| compound | functional | remark | bond dissociation energy at 0 K [eV] |
|---|---|---|---|
| the gas-phase dissociation Rh(MeCp)(C2H4)2 → Rh(C2H4)2 + MeCp | PBE0-D3(BJ)//ωB97X-D3(BJ) | not checked against measurements | 3.32 |